Simulation summary

Q: What does DFT-LDA give for Pb2CdZnSe4 (P3m1)?
A: The calculated bandgap energy is 0.90 eV.

Q: What does MS0 give for MgC4O4 (I41/amd)?
A: The calculated bandgap energy is 4.27 eV.

Task: estimate the HSE06+D3 result for antimonyl iodide (P4/nmm).
Answer: calculated bandgap energy 1.96 eV

Task: estimate the MS2 result for trifluoroiodomethane (Cmc21).
Answer: calculated bandgap energy 4.00 eV

Task: estimate the HSE06 hybrid DFT result for SiTe2 (I4/mcm).
Answer: calculated bandgap energy 0.00 eV

Task: estimate the TPSSh result for Al7P4Sb3 (R3) (-2% equibiaxial strain in (11-20)).
Answer: calculated bandgap energy 1.57 eV

Task: estimate the HSE06 hybrid DFT result for Cu2CdSiTe4 (Ama2).
Answer: calculated bandgap energy 1.24 eV

Q: What does HISS give for NbCo3Al2 (P4/mmm)?
A: The calculated bandgap energy is 0.00 eV.

Task: estimate the HSE06 hybrid DFT result for Sr2RuFeO6 (C2/m) (+0.5% uniaxial strain parallel to [100]).
Answer: calculated bandgap energy 1.48 eV

Task: estimate the AM05 result for Mo3Sb (Pm-3n) (+2% biaxial strain in the (001) plane).
Answer: calculated bandgap energy 0.00 eV

Task: estimate the r2SCAN meta-GGA result for PbCN2 (P63/mmc).
Answer: calculated bandgap energy 0.80 eV

Q: What does HSEsol give for Zr3AlN (Cmcm) (uniaxial ε_[001] = +3%, ε_⊥ = 0)?
A: The calculated bandgap energy is 0.00 eV.

Q: What does HSEsol give for Ca3YTe4 (Cmmm)?
A: The calculated bandgap energy is 0.00 eV.

Q: What does GW (G0W0 from HSE06) give for In3Ga2P2Sb3 (C2)?
A: The calculated bandgap energy is 0.98 eV.

Task: estimate the HSE06 hybrid DFT result for Ca2CrVO6 (C2/m) (with the lattice vectors of Ca2CrTaO6).
Answer: calculated bandgap energy 2.09 eV

Q: What does HSE06 hybrid DFT give for In2Al5P3As4 (R3m) (at 2 GPa)?
A: The calculated bandgap energy is 1.41 eV.